Calculated properties

Crystal, Space group, Method, net magnetic moment μ [Bohr magnetons per atom]
AgRb2Sb, Cmcm, r²SCAN, 0.0
Zn2Si2BN5, P21, r²SCAN, 0.0